| Crystal | Symmetry | System | Theory | Remark | IP [eV] |
|---|---|---|---|---|---|
| GeSb2Te4 | R3m | sheet, 1 layer | rev-vdW-DF2 | doubtful | 4.72 |